First-principles data

Formula & Symmetry & Theory & Remark & Formation energy [eV/atom] \\
\hline
Y3RhAl3Sn2 & P-62m & GGA-PBEsol & - & -0.8 \\
In$_{5}$Al$_{2}$GaN$_{8}$ & Cm, monoclinic & r²SCAN & - & -0.5 \\
Pt$_{4}$Zn$_{6}$LiAu & I4/mmm, tetragonal & GGA-PBEsol & - & -0.5 \\
NbSe$_{3}$S$_{8}$ & C2, monoclinic & HSE06+D3(BJ) & - & -0.1 \\
ordered Mg$_{0.5}$Hg$_{0.5}$O & R$\bar{3}$m, rhombohedral & AM05 & - & -1.5 \\
LaZn3Al & I4mm & r²SCAN & - & -0.4 \\
K2ThSb2 & P-3m1 & r2SCAN+D3(BJ)-ATM+SOC & - & -0.8 \\
BaIr$_{2}$Ni & R$\bar{3}$m, rhombohedral & LDA & - & -0.1 \\
Mo3ZrSe8 & P-3m1 & SevenNet-l3i5 (machine-learned potential) & doubtful: it includes the strain energy of another functional's geometry & -0.6 \\
CrTaF$_{6}$ & Fm$\bar{3}$m, cubic & GGA-PBEsol & - & -2.6 \\
Hf3W2 & R-3m & HSE06 & - & 0.1 \\
VGe$_{2}$ & I4/mmm, tetragonal & HSE06 & - & -0.1 \\
In$_{2}$PBi & I$\bar{4}$2d, tetragonal & WC & - & 0.0 \\
ZrTiSe3Te & P3m1 & OFR2 & doubtful: it includes the strain energy of another functional's geometry & -1.2 \\
CrRu$_{2}$Si & R$\bar{3}$m, rhombohedral & SevenNet-l3i5 (machine-learned potential) & - & -0.4 \\
TaSe$_{2}$H & R3m, rhombohedral & RPA@r2SCAN & - & -0.8 \\
MgGePAs & I2$_{1}$2$_{1}$2$_{1}$, orthorhombic & LDA & - & -0.3 \\
MnZn2CoSe4 & P-42m & MACE-MPA-0 (machine-learned potential) & doubtful: it relaxed to a cell whose proportions differ from the given one's by over 8% & -0.4 \\
Pt$_{3}$Cd$_{2}$ & P$\bar{3}$m1, trigonal & GGA-PBEsol & - & -0.1 \\
CaCuRuGe$_{2}$ & I$\bar{4}$m2, tetragonal & r²SCAN & - & -0.4 \\
CuTl3P2Te2 & P-4m2 & PBEsol+D3(BJ) & doubtful: it includes the strain energy of another functional's geometry & 0.1 \\
TaNbPd$_{3}$ & Cmcm, orthorhombic & GGA-PBEsol & - & -0.3 \\
In$_{4}$BP$_{4}$Bi & Imm2, orthorhombic & r²SCAN & - & 0.0 \\
Hg$_{2}$Zn$_{4}$S$_{3}$Te$_{3}$ & P3m1, trigonal & GGA-PBEsol & - & -0.4 \\
Mn$_{3}$MoRu$_{2}$ & P4/mmm, tetragonal & GGA-PBEsol & doubtful & 0.1 \\
HfNb$_{2}$Mo$_{3}$ & Cmmm, orthorhombic & PET-OMat-S (machine-learned potential) & - & 0.0 \\
PtPdNi$_{2}$Si$_{2}$ & P4mm, tetragonal & optB88-vdW & doubtful: it includes the strain energy of another functional's geometry & -0.6 \\
SrGe2S3 & P-3m1 & r²SCAN & - & -0.9 \\
LaTiO & P4/nmm, tetragonal & GGA-PBEsol & - & -1.9 \\
BaYAgSSe$_{2}$ & Cmcm, orthorhombic & PET-OMAD-S (machine-learned potential) & - & -1.6 \\
NiAs-type SnCu & P6$_{3}$/mmc, hexagonal & SCAN & - & 0.0 \\
Rb3SeO4H & P-43m & r²SCAN & - & -1.2 \\